AlH(CH$_3$)$_2$ adsorbed on the Al/Ru-terminated RuAl(110) surface
functional: RPBE//rev-vdW-DF2
remark: the same calculation in rev-vdW-DF2 missed its lab check on binding energies; some starts fell apart, so it may be short-lived
harmonic Gibbs free energy of adsorption at 10 Pa and 200 °C: -0.62 eV
harmonic Gibbs free energy of adsorption at 10 Pa and 300 °C: -0.35 eV
harmonic Gibbs free energy of adsorption at 10 Pa and 400 °C: -0.09 eV